Computed values

With PBEsol on HSE06 geometries, we obtain for vanadium (V, which isn't a vacancy) on In's site in bixbyite In2O3 [Ia-3] (charge 0, spin 1, on the In site with 6 O at a mean 2.19 Å, about C2 symmetry, nucleus: In with 6 O at 2.12 to 2.25 Å, 3.35 Å from the atom with the most spin, mean of 2 alike) (remark: the isotropic part lacks core polarization) an isotropic part of the ¹¹⁵In hyperfine interaction of 109 MHz and a ¹¹⁵In dipolar hyperfine coupling T (A∥ = A_iso + 2T) of 0.78 MHz.